First-principles data

| Crystal | System | Theory | Remark | ΔE_rxn per molecule (vs uncoated surface + gas, negative if favourable) [eV] | Monolayer formation energy per unit area from the uncoated surface and the gas (negative if favourable) [eV/nm²] |
|---|---|---|---|---|---|
| unfunctionalized AlN(101̄0) | ordered monolayer of the carboxylic acid C13H26O2 (R-COOH → RCOO* + H*, R = dodecyl, H* on a surface anion), packing density 4.32 molecules/nm², 2 per supercell | rev-vdW-DF2 | not checked against measurements | -4.87 | -21.1 |